DFT-PBEsol gives Dy substituting for Y (site 2 of 2) in YInO3 (P63cm) (1 in 6) a substitution energy of 0.50 eV.

DFT-HSE06 gives the point defect Tl_Al in Y₄RhAl (F4̄3m, #216) (1-in-4 replacement) a substitution energy of -0.06 eV.

BLYP+D3 gives Cs substituting for Rb in Rb2LiAlH6 (Fm-3m) (1 in 8) (remark: doubtful: it includes the strain energy of another functional's geometry) a substitution energy of 0.23 eV.

DFT-HSE06 gives the point defect S_P in Ba₂P (Cmce, #64) (1-in-8 replacement) a substitution energy of -1.55 eV.

r²SCAN+SOC gives the point defect Ga_Si in BeHfSi (P6₃/mmc, #194) (1-in-24 replacement) (remark: doubtful: it includes the strain energy of another functional's geometry) a substitution energy of 0.35 eV.

MACE-MPA-0 (machine-learned potential) gives the point defect Pb_Al in YGaAl₂ (P4/mmm, #123) (1-in-16 replacement) a substitution energy of 0.58 eV.

DFT-r2SCAN gives the point defect Nb_Ca in cubic monocalcium silicate perovskite (1-in-8 replacement) (remark: doubtful: the run may have ended in a false, metastable or unconverged electronic or spin state) a substitution energy of 7.75 eV.

rev-vdW-DF2 predicts that the point defect Na_Sr (8-fold site) in strontium hafnium oxide (Cmcm, #63) (1-in-8 replacement) (remark: doubtful: it includes the strain energy of another functional's geometry) has a substitution energy of 4.82 eV.